{"compound": "tetragonal SnO₂", "space_group": "I-4", "method": "MACE-MPA-0 (machine-learned potential)", "enthalpy of formation [eV per atom]": -1.5, "measured": "SnO2 (rutile, P42/mnm): formation enthalpy = -138.8 kcal/mol, or -2.006 eV/atom"}
{"compound": "tetragonal Bi₂O₂Se", "space_group": "I4/mmm", "system": "neutral Bi monovacancy, 25-atom supercell", "method": "DFT (PBE)", "remark": "doubtful: the moment doesn't fit the electron count, so bands are partly filled on this k-mesh", "net magnetic moment of the simulation cell (spin only) [μ_B]": 1.439, "maximum site-projected spin moment [μ_B]": 0.206}
{"compound": "B3 AlP", "system": "(110) slab, thickness t = 3.9 Å", "method": "hybrid DFT (HSE06)", "E_vac − E_VBM [eV]": 6.5}
{"compound": "orthorhombic CdAs", "space_group": "Pbca", "system": "(001) slab, thickness t = 4.1 Å", "method": "DFT (PBE)", "avg. NN distance rNN [Å]": 2.562, "slab thickness between the outermost nuclei [Å]": 1.980, "minimum nearest-neighbour distance [Å]": 2.540}
{"compound": "monoclinic Al₄GeO₈", "space_group": "C2/m", "system": "(001) slab, thickness t = 7.6 Å", "method": "DFT (PBE)", "E_surf [J/m2]": 1.3}
{"compound": "monoclinic Sc₂O₃", "space_group": "C2/m", "system": "(100) slab, thickness t = 16.9 Å", "method": "hybrid DFT (HSE06)", "E_vac − E_VBM [eV]": 7.5}
{"compound": "tetragonal VCr₂O₆", "space_group": "P4₂/mnm", "system": "Bi on the vanadium site, site fraction 1/4", "method": "DFT (PBEsol)", "remark": "doubtful: the moment doesn't fit the electron count, so bands are partly filled on this k-mesh", "computed E_gap (HOMO-LUMO) [eV]": 0.000}
{"compound": "cubic Au₃Cu", "space_group": "Pm-3m", "system": "(111) slab, thickness t = 9.2 Å", "method": "PBE+D3", "remark": "doubtful: the k-mesh, or the interpolation on it, may be too coarse", "mean density of states in a window of roughly ±0.2 eV centred on EF [states/eV per atom]": 0.235}
{"compound": "monoclinic MgC₄H₄O₄", "space_group": "C2", "method": "hybrid DFT (HSE06)", "computed maximum gap around the Fermi energy [eV]": 7.122, "computed E_gap (HOMO-LUMO) [eV]": 7.122}
{"compound": "TiPBr", "system": "neutral P-on-Ti antisite in a sheet, 36-atom supercell", "method": "DFT (r2SCAN)", "remark": "doubtful", "E_vac − E_VBM [eV]": 4.8}
{"compound": "hexagonal H₄NF", "system": "neutral H monovacancy (site 1 of 2), pure-element reservoirs, 36-atom supercell", "method": "DFT (r2SCAN)", "E_form [eV]": 3.0}
{"compound": "rhombohedral Ti₃O₂", "space_group": "R-3c", "system": "(10-11) slab, thickness t = 8.4 Å", "method": "DFT (PBEsol)", "mean density of states in a window of roughly ±0.2 eV centred on EF [states/eV per atom]": 0.635}